{"compound": "Re substituting for W in amorphous W₆₄B₂₀N₁₆", "system": "averaged over sites", "method": "RPBE on r2SCAN geometries", "remark": "not checked against measurements; a learned potential made the glass; sites were chosen for an easy hop of the host's atom", "vacancy binding energy, Eb, with a neighbouring W vacancy (positive if attractive) [eV]": -0.24, "Em into a neighbouring V_W [eV]": 0.70, "Q − Q_self for the vacancy hop, with W as the self-diffusing atom (barrier difference less binding) [eV]": 0.19}
{"compound": "Re substituting for W in amorphous Ni₅₅W₄₅", "system": "averaged over sites", "method": "RPBE on r2SCAN geometries", "remark": "not checked against measurements; a learned potential made the glass; only 1 site gave a value; sites were chosen for an easy hop of the host's atom", "vacancy binding energy, Eb, with a neighbouring W vacancy (positive if attractive) [eV]": 0.00, "Em into a neighbouring V_W [eV]": 1.03}
{"compound": "Ga on W's site in amorphous WSi2", "system": "mean over sites", "method": "RPBE on r2SCAN geometries", "remark": "not checked against measurements; a learned potential made the glass; some hops differ from the host atom's; only 2 sites gave a value; sites were chosen for an easy hop of the host's atom", "vacancy binding energy, Eb, with a neighbouring W vacancy (positive if attractive) [eV]": 0.23, "Q − Q_self for the vacancy hop, with W as the self-diffusing atom (barrier difference less binding) [eV]": -1.46}
{"compound": "Zr substituting for W in amorphous W₅₀Si₂₀N₃₀", "system": "averaged over sites", "method": "RPBE on r2SCAN geometries", "remark": "not checked against measurements; a learned potential made the glass; some hops differ from the host atom's; sites were chosen for an easy hop of the host's atom", "vacancy binding energy, Eb, with a neighbouring W vacancy (positive if attractive) [eV]": 0.70}
{"compound": "Ga on W's site in amorphous W64B20N16", "system": "mean over sites", "method": "RPBE on r2SCAN geometries", "remark": "not checked against measurements; a learned potential made the glass; only 2 sites gave a value; sites were chosen for an easy hop of the host's atom", "vacancy binding energy, Eb, with a neighbouring W vacancy (positive if attractive) [eV]": 0.37, "Em into a neighbouring V_W [eV]": 0.19, "Q − Q_self for the vacancy hop, with W as the self-diffusing atom (barrier difference less binding) [eV]": -0.89}